{"formula": "Hf0.1Ti0.9S3", "sg": "P2_1/m", "case": "randomly mixed alloy", "xc": "DFT-HSE06", "energy gap Eg from the VBM to the CB valley at k ≈ (0.2, 0, −0.05) [eV]": 1.39, "Eg to the CB edge at the BZ-boundary k-point (0.5, 0, −0.5) [eV]": 1.47, "Eg to the CB edge at the BZ-boundary k-point (0.5, 0, 0) [eV]": 1.57}
{"formula": "Mo(Se0.111S0.889)2", "sg": "P6_3/mmc", "case": "randomly mixed alloy", "xc": "DFT-HSE06", "Ec(K) − E_VBM [eV]": 1.49}
{"formula": "CuSc0.733Ga0.267O2", "sg": "R-3m", "case": "randomly mixed alloy", "xc": "DFT-HSE06", "Eg to the CB edge at the BZ-boundary k-point (0.5, 0, 0.5) [eV]": 3.61}
{"formula": "Cd0.375Zn0.625GeP2", "sg": "I-42d", "case": "randomly mixed alloy", "xc": "DFT-HSE06", "Eg to the CB edge at the BZ-boundary k-point (0.5, 0.5, 0) [eV]": 1.94}
{"formula": "In0.111Al0.889Sb", "sg": "F-43m", "case": "random alloy", "xc": "DFT-HSE06", "energy gap Eg from the VBM to the CB valley at k ≈ (0.39, 0.39, 0.39) [eV]": 1.83, "band gap from the valence band maximum to the conduction band edge at L [eV]": 1.84}
{"formula": "Cu2CdGeTe3Se", "sg": "I-42m", "case": "random alloy", "xc": "DFT-HSE06", "Eg to the CB edge at the BZ-boundary k-point (0.5, 0.5, 0) [eV]": 0.80}
{"formula": "Bi2S0.312Se2.688", "sg": "Pnma", "case": "randomly mixed alloy", "xc": "DFT-HSE06", "energy gap Eg from the VBM to the CB valley at k ≈ (0, 0.14, 0) [eV]": 1.65, "energy gap Eg from the VBM to the CB valley at k ≈ (0.31, 0.31, 0) [eV]": 1.69, "energy gap Eg from the VBM to the CB valley at k ≈ (0, 0.26, 0) [eV]": 1.77}
{"formula": "Ca0.1Sr0.9MoO4", "sg": "I4_1/a", "case": "randomly mixed alloy", "xc": "DFT-HSE06", "energy gap Eg from the VBM to the CB valley at k ≈ (0.35, 0.54, 0) [eV]": 5.52}
{"formula": "Zn0.875Mg0.125GeP2", "sg": "I-42d", "case": "randomly mixed alloy", "xc": "DFT-HSE06", "Eg to the CB edge at the BZ-boundary k-point (0.5, 0.5, 0) [eV]": 2.08}
{"formula": "Ge0.857Pb0.143Te", "sg": "R3m", "case": "randomly mixed alloy", "xc": "DFT-HSE06", "energy gap Eg from the VBM to the CB valley at k ≈ (0.37, 0, 0.44) [eV]": 1.10, "Eg to the CB edge at the BZ-boundary k-point (0, 0, 1.5) [eV]": 1.21}
{"formula": "Al0.969B0.031As", "sg": "F-43m", "case": "random alloy", "xc": "DFT-HSE06", "energy gap Eg from the VBM to the CB valley at k ≈ (0.78, 0, 0) [eV]": 2.32}
{"formula": "Al0.631Ga0.369P", "sg": "F-43m", "case": "random alloy", "xc": "DFT-HSE06", "energy gap Eg from the VBM to the CB valley at k ≈ (0.85, 0, 0) [eV]": 2.37}